Computed values

At the DFT-r2SCAN level, zirconium oxide (Zr5O3) (C2, #5) shows a magnetic moment per atom of 0.00 μ_B/atom.
According to DFT-r2SCAN, Co2Ga3 (P4) has a magnetic moment per atom of 0.00 μ_B/atom.
At the r2SCAN+U+rVV10 level, Mn2WO7 (Cc) shows a magnetic moment per atom of 0.00 μ_B/atom.
According to r2SCAN+U+rVV10, AgFeO(SeO3) (P1, #1) has a magnetic moment per atom of 0.00 μ_B/atom.
At the DFT-r2SCAN level, tantalum cobalt silicide (Ta2Co9Si) (P-3m1, #164) (remark: the magnetic order is undecided) shows a magnetic moment per atom of 0.60 μ_B/atom.
According to r2SCAN+rVV10, ScSBr (Pmmn, #59) has a magnetic moment per atom of 0.00 μ_B/atom.
According to DFT-r2SCAN, lanthanum magnesium scandium oxide (LaMg2ScO5) (Cmcm, #63) has a magnetic moment per atom of 0.00 μ_B/atom.
At the DFT-r2SCAN level, terbium titanium tantalum nitride (TbTiTaN4) (P4/nmm, #129) (remark: 4f moments left out) shows a magnetic moment per atom of 0.00 μ_B/atom.
According to DFT-r2SCAN, intermetallic ScTiCoPd5 (P4/mmm, #123) (remark: the magnetic order is undecided) has a magnetic moment per atom of 0.17 μ_B/atom.
According to DFT-r2SCAN, calcium gallium tin nitride (Ca2GaSnN3) (P2_1/c, #14) has a magnetic moment per atom of 0.00 μ_B/atom.
At the DFT-r2SCAN level, thulium sulfide (Tm2S3) (P2/m, #10) (remark: 4f moments left out) shows a magnetic moment per atom of 0.00 μ_B/atom.
According to DFT-r2SCAN, lithium actinium vanadium oxide (Li2AcV2O6) (I4/mmm, #139) has a magnetic moment per atom of 0.00 μ_B/atom.
At the DFT-r2SCAN level, molybdenum chromium aluminum germanide (Mo2CrAl3Ge3) (Fdd2, #43) shows a magnetic moment per atom of 0.33 μ_B/atom.
At the r2SCAN+rVV10 level, Mg3Sb4S9 (C2/m, #12) shows a magnetic moment per atom of 0.00 μ_B/atom.
According to r2SCAN+U, nickel vanadium oxide (Ni3VO5) (P-1, #2) has a magnetic moment per atom of 0.33 μ_B/atom.
According to r2SCAN+U+rVV10, NiH6C4O6 (P21/c) has a magnetic moment per atom of 0.00 μ_B/atom.
According to r2SCAN+U, beryllium nickel aluminum oxide (Be4Ni3Al5O16) (P1, #1) has a magnetic moment per atom of 0.11 μ_B/atom.
At the DFT-r2SCAN level, strontium nickel oxide (Sr6Ni3O11) (Immm, #71) (remark: the magnetic order is undecided) shows a magnetic moment per atom of 0.12 μ_B/atom.
According to DFT-r2SCAN, niobium vanadium telluride (Nb3V2Te4) (P2/m, #10) has a magnetic moment per atom of 0.00 μ_B/atom.
According to r2SCAN+U, magnesium vanadium oxide (Mg7V5O12) (Cm, #8) has a magnetic moment per atom of 0.00 μ_B/atom.
According to DFT-r2SCAN, lutetium scandium chromium silicide (LuScCr4Si4) (P2_1/m, #11) has a magnetic moment per atom of 0.00 μ_B/atom.
At the DFT-r2SCAN level, hafnium vanadium chromium carbide (HfVCrC) (P4/nmm, #129) shows a magnetic moment per atom of 0.00 μ_B/atom.
At the r2SCAN+rVV10 level, LuMoO3 (P-1) shows a magnetic moment per atom of 0.00 μ_B/atom.
According to r2SCAN+rVV10, PtOF2 (Cmc2_1, #36) has a magnetic moment per atom of 0.00 μ_B/atom.
According to r2SCAN+rVV10, Ta2NiO4Se2 (Amm2, #38) has a magnetic moment per atom of 0.00 μ_B/atom.
At the DFT-r2SCAN level, intermetallic MgFeAg2 (Pmma, #51) (remark: the magnetic order is undecided) shows a magnetic moment per atom of 0.00 μ_B/atom.
At the DFT-r2SCAN level, TiRuO4 (I41md) shows a magnetic moment per atom of 0.00 μ_B/atom.
At the DFT-r2SCAN level, intermetallic LaCr3Sn (P4/nmm, #129) shows a magnetic moment per atom of 0.61 μ_B/atom.
At the r2SCAN+rVV10 level, vanadium nickel phosphide (VNi3P3) (P2_1/m, #11) shows a magnetic moment per atom of 0.03 μ_B/atom.
According to r2SCAN+rVV10, BiSb2S5 (R-3m, #166) (remark: the magnetic order is undecided) has a magnetic moment per atom of 0.02 μ_B/atom.
At the r2SCANh level, Li2NiO2 (Immm) shows a magnetic moment per atom of 0.00 μ_B/atom.
At the r2SCAN+rVV10 level, bismuth copper oxide (BiCu4O3) (Cc, #9) shows a magnetic moment per atom of 0.00 μ_B/atom.